First-principles data

NaSiP (space group Cmcm) was studied in r²SCAN, where its reflectance (450 nm) equals 29 %, its reflectance (550 nm) equals 25 %, its reflectance (633 nm) equals 24 % and its reflectance (650 nm) equals 23 %.
YIn (space group #62) was studied in r²SCAN, where its reflectance (450 nm) equals 51 %, its reflectance (550 nm) equals 56 %, its reflectance (633 nm) equals 58 % and its reflectance (650 nm) equals 58 %.
Ni₂Al (space group #62) was studied in r²SCAN, where its reflectance (450 nm) equals 44 %, its reflectance (550 nm) equals 54 %, its reflectance (633 nm) equals 59 % and its reflectance (650 nm) equals 59 %.
Within r²SCAN, LaAg2Si2 (space group P4/nmm) is found to have a reflectance (450 nm) of 51 %, a reflectance (550 nm) of 52 %, a reflectance (633 nm) of 52 % and a reflectance (650 nm) of 51 %.
Ba2Pt6BSb (space group R-3m) was studied in r²SCAN, where its reflectance (450 nm) equals 48 %, its reflectance (550 nm) equals 56 %, its reflectance (633 nm) equals 57 % and its reflectance (650 nm) equals 57 %.
Within r²SCAN, SrPd₃Zn₂ (space group #191) is found to have a reflectance (450 nm) of 60 %, a reflectance (550 nm) of 59 %, a reflectance (633 nm) of 56 % and a reflectance (650 nm) of 57 %.
Sc₄O₃N (space group #221) was studied in r²SCAN, where its reflectance (450 nm) equals 73 %, its reflectance (550 nm) equals 88 %, its reflectance (633 nm) equals 91 % and its reflectance (650 nm) equals 92 %.
Within r²SCAN, CaMg₂Ag (space group #63) is found to have a reflectance (450 nm) of 77 %, a reflectance (550 nm) of 67 %, a reflectance (633 nm) of 68 % and a reflectance (650 nm) of 70 %.
AuCu3-type ScIn3 (space group Pm-3m) was studied in r²SCAN, where its reflectance (450 nm) equals 60 %, its reflectance (550 nm) equals 71 %, its reflectance (633 nm) equals 72 % and its reflectance (650 nm) equals 72 %.
TaRhIr (space group #194) was studied in r²SCAN, where its reflectance (450 nm) equals 54 %, its reflectance (550 nm) equals 57 %, its reflectance (633 nm) equals 52 % and its reflectance (650 nm) equals 51 %.
Within r²SCAN, Co₃Ir₂ (space group #166) is found to have a reflectance (450 nm) of 63 %, a reflectance (550 nm) of 66 %, a reflectance (633 nm) of 70 % and a reflectance (650 nm) of 71 %.
MgIn₂Ga₆ (space group #191) was studied in r²SCAN, where its reflectance (450 nm) equals 90 %, its reflectance (550 nm) equals 90 %, its reflectance (633 nm) equals 90 % and its reflectance (650 nm) equals 90 %.